| compound | symmetry | method | remark | mixing energy relative to ZrTi3O8 and ZrTi3S8 in the Cm structure [meV/atom] |
|---|---|---|---|---|
| ZrTi3S4O4 | Cm | revPBE | doubtful: it includes the strain energy of another functional's geometry | 19.41 |